Computed values

Task: estimate the SevenNet-0 (machine-learned potential) result for tetragonal ScInN2 in P4/mmm.
Answer: cell volume per atom 12.3 Å^3/atom